Computed values

the gas-phase reaction RuO2 → RuO + O was studied in PBE0-D3(BJ), where its reactant Ru-O distance to the leaving group equals 1.661 Å, its total bond order to the leaving ligand (Wiberg-Mayer analysis) equals 1.64, its relaxed bond stiffness (inverse compliance) of the bond being cleaved equals 803 N/m, its Σq_Bader over the atoms of the leaving ligand, reactant state equals -0.78 e and its D_e to unrelaxed fragments equals 494 kJ/mol. Within HSE06 ΔSCF on r2SCAN geometries, Cu on Zn's site next to a vacancy of O in wurtzite ZnO (P63mc) (charge -1, atom: Zn with 3 O at 2.01 to 2.02 Å and 1 Cu at 2.52 Å, 1.7 Å from the defect) (remark: such values missed their lab check, which had only other elements) is found to have a Zn 2p core-level shift relative to the perfect crystal of -0.20 eV. An O atom (bonded to 4 In at 2.14 to 2.26 Å) in amorphous In2O3 (defect-free, quenched sample 3) was studied in HSE06 on r2SCAN geometries (remark: such values missed their lab check; a learned potential made the glass), where its NQCC C_Q for ¹⁷O equals -2.32 MHz. Within PW6B95-D3(BJ)//ωB97X-D3(BJ), the gas-phase reaction SiCl3(CH2CH2CH3) + Si(NH2)3 → SiCl2(CH2CH2CH3) + SiCl(NH2)3 (second reactant: a molecular model of a K centre, which is a threefold Si with an unpaired electron; surface modeled: silicon nitride) (remark: not checked against measurements) is found to have a heat of reaction ΔH at 298 K of -32.0 kJ/mol. Within hybrid DFT (HSE06), a pair made of titanium on the hafnium site and interstitial oxygen in o-HfO2 (Pca21) (charge-state-specific ground-state geometry) (remark: not checked against measurements) is found to have a minimum principal component of the elastic dipole tensor for q = 0 (positive = expansive) of 0.6 eV, a middle principal value of the elastic dipole tensor P_ij at q = 0 (positive = expands the crystal) of 6.0 eV and a highest principal component of the elastic dipole tensor, P_max (charge state 0, positive for expansion of the host) of 9.7 eV. Within harmonic transition-state theory on optB88-vdW//rev-vdW-DF2, the reaction MoO(NH)(OH)* → MoO(NH)* + OH* on Mo/N-terminated β-Mo2N(001) (remark: the same calculation in rev-vdW-DF2 missed its lab check on barriers; the program warned about an electronic state) is found to have a lg(k_fwd/s⁻¹) at 200 °C of 7.7, a lg(k_fwd/s⁻¹) at 300 °C of 8.6, a lg(k_fwd/s⁻¹) at 400 °C of 9.2 and a common logarithm of the rate constant of the back reaction in s⁻¹ per site, at 300 °C and unit coverages of 8.4. the reaction Ta(N(CH3)2)5(NH2)* → Ta(N(CH3)2)4(NH2)* + N(CH3)2* on N-terminated ε-TaN(10-11) was studied in RPBE//rev-vdW-DF2, where its activation barrier relative to the adsorbed reactant equals 0.21 eV. Within r2SCAN-D4/SMD//B3LYP-D4, the hydrolysis of the Ge–H bond in the germanium cluster model Ge(GeH3)(OH)2–H in aqueous solution (neat H₂O, 3 added explicit H₂O, direct route other than the lowest-lying one located, no intermediate adduct) (remark: this method missed its lab check; ωB97M-V's barriers for Ge and SiGe are far above those from measured etch rates) is found to have a free energy of activation ΔG_act (25 °C, max. rise from reactants or any prior minimum) of 122.6 kJ/mol.